Calculated properties

[a mean-field microkinetic model on RPBE//rev-vdW-DF2 (worse than guessing on published processes)] thermally driven ALD of CoSi2 on (111)-oriented, Si-terminated CoSi2 with Co(MeNC(Me)NMe)2 pulsed first, Si2Cl6 second and H2 third, doses: 10 Pa for 2 s then 100 Pa for 10 s then 100 Pa for 10 s, with 5 s purges, Me-amd: N,N'-dimethylacetamidinate (remark: this model missed its lab check; growth from the precursor alone may be false; the precursor already loosens a ligand as it lands; the model has no sink for the precursor's carbon, so any that stays limits growth; self-limited growth, off the film's composition): net growth per cycle (GPC) of Co at 300 °C = 1.6 atoms/nm², net growth per cycle (GPC) of Si at 300 °C = 0.00 atoms/nm², net growth per cycle (GPC) of Co at 400 °C = 1.6 atoms/nm², net growth per cycle (GPC) of Si at 400 °C = 0.00 atoms/nm²
[a mean-field microkinetic model on rev-vdW-DF2 (worse than guessing on published processes)] thermal ALD of CoSi on Co/Si-terminated CoSi(100) from CoCl2, then Si2H6, doses: 10 Pa for 2 s then 100 Pa for 10 s, with 5 s purges (remark: this model missed its lab check; growth from the precursor alone may be false; some by-products' volatility is assumed; whether it grows is reversed if a metal atom can join or leave the film with one halogen; self-limited growth, off the film's composition; growth may be false, as a reactant would probably just condense): net growth per cycle (GPC) of Co at 200 °C = 9.9 atoms/nm², net growth per cycle (GPC) of Si at 200 °C = 20 atoms/nm²